DFT results

Compound & System & Method & Remark & s-orbital spin population in the atom's PAW sphere [electrons] & p spin population ρp inside the atom's PAW sphere [electrons] \\
\hline
a-InGaZnO4 (cooling rate 270 K/ps) & O atom (neighbours Ga at 1.80 Å (which has 4 O), Zn at 1.94 Å (4 O), Zn at 1.96 Å (4 O); 2.43 Å from the defect) at interstitial H (charge 0; as H on metal; nearest metals Zn at 1.8 Å, Ga at 2.3 Å, Zn at 2.4 Å, Ga at 2.5 Å and Ga at 3.3 Å) & LAK on r²SCAN geometries & a learned potential made the glass; the structure isn't a minimum in HSE06; this form is never the stable one in HSE06 & 0.004 & 0.079 \\